DFT results

O₂S₄SrTa₂ in C2
functional: r²SCAN
hole effective mass (harmonic mean over directions): 1.015 m0
Γ-point frequency of the computational cell's topmost phonon branch: 635.8 cm⁻¹